Simulation summary

Crystal & Case & Functional & Remark & Change in the ferromagnetic slab's spin moment on coating [μB per molecule] \\
\hline
unmodified nickel (111) & ordered monolayer of the alkyne C20H38 (R-C≡CH → RCC* + ½ H2, R = octadecyl), 3.85 molecules per nm², 1 per cell & rev-vdW-DF2 & not checked against measurements; uncertain by about 0.2 μB & -1.3 \\